Simulation summary

PET-MAD-S 1.6 (machine-learned potential) gives a (010)-oriented IrB surface (Pnma) (d_slab = 3.8 Å) a surface energy of 2.49 J/m².
N12 gives a (11-20)-oriented In4N3As surface (P3m1) (d_slab = 7.3 Å) an electron affinity of 4.32 eV.